Calculated properties

1. In3Se2S2 [C2/m], (110) surface, 11.1 Å film: BEEF-vdW density of states within about 0.2 eV of the Fermi level 0.255 states/eV per atom
2. Sn2PdCo(10-10) surface [P-3m1], 13.6 Å thick: DFT (PBEsol) density of states within about 0.2 eV of the Fermi level 0.570 states/eV per atom
3. AgAuLaGe2(100) surface [I-4m2], 6.5 Å thick: HSE06 hybrid DFT density of states within about 0.2 eV of the Fermi level 0.358 states/eV per atom
4. AlZn2PtY4(11-20) surface [R-3m], 7.5 Å thick: HSE06 hybrid DFT density of states within about 0.2 eV of the Fermi level 0.566 states/eV per atom
5. Ni3La2Ge(11-20) surface [P-6m2], 8.2 Å thick: HISS density of states within about 0.2 eV of the Fermi level 0.568 states/eV per atom
6. Ta2PtS2Se4 [C2/m]: r2SCAN+D3(BJ) density of states within about 0.2 eV of the Fermi level 0.142 states/eV per atom
7. CuSrGe(11-20) surface [P6_3/mmc], 4.1 Å thick: r2SCAN+SOC density of states within about 0.2 eV of the Fermi level 1.129 states/eV per atom
8. ZnCr2C(11-20) surface [R-3m], 7.0 Å thick: r2SCAN meta-GGA density of states within about 0.2 eV of the Fermi level 0.538 states/eV per atom, spin polarisation near the Fermi level 27.24 %, largest spin moment on one atom 3.314 μB
9. Au6RuHf2(001) surface [C2/m], 6.2 Å thick: r2SCAN meta-GGA density of states within about 0.2 eV of the Fermi level 0.636 states/eV per atom
10. PuCu2Si2 [I4/mmm], (100) surface, 5.9 Å film: DFT (PBEsol) (remark: not the ground state) density of states within about 0.2 eV of the Fermi level 1.986 states/eV per atom, spin polarisation near the Fermi level 78.26 %, largest spin moment on one atom 5.136 μB
11. Y3Cu2In3 [P-62m], (10-10) surface, 19.4 Å film: r2SCAN meta-GGA density of states within about 0.2 eV of the Fermi level 0.707 states/eV per atom
12. Bi2AsTe(10-10) surface [R-3m], 3.9 Å thick: r2SCAN+SOC (remark: doubtful) density of states within about 0.2 eV of the Fermi level 0.530 states/eV per atom